First-principles data

DFT-r2SCAN predicts that CoSr3N3 (space group Cmcm) has a crystal density of 4.854 g cm⁻³, an average nearest-neighbour interatomic distance of 2.106 Å, a cell parameter a of 8.871 Å, a unit-cell parameter b of 10.47 Å, a length of lattice vector c of 5.358 Å and an average distance from the Co site to its 3 nearest neighbors of 1.814 Å.
DFT-r2SCAN predicts that MnK3Si2O7 (space group P-1) has a highest spin moment of any atom of 3.750 Bohr magnetons.
SCAN predicts that LiAlSe2 (space group Fdd2) has a median optical transition energy E_med of 6.722 eV.
r²SCAN-L predicts that NbTa3K4O12 (space group Im-3m) ((111) biaxial strain, ε = -2%) has a volume of 12.5 Å3/atom.
DFT-PBEsol predicts that Zn6RuIrLa8 (space group Cmmm) (at 1 GPa) has an average DOS within approximately ±0.4 eV of the Fermi level of 0.777 states/eV per atom.
DFT (LDA) gives Pt12AlSi3 (space group P4/mmm) a volume of 14.3 Å3/atom.
DFT-r2SCAN gives AlCo2AgTe4 (space group I-42m) (remark: not the ground state; doubtful) an average DOS within approximately ±0.2 eV of the Fermi level of 0.826 states/eV per atom.
DFT-HSE06 gives AuCuBa4Sb2 (space group P4/mmm) an electron effective mass of 0.18 m_e.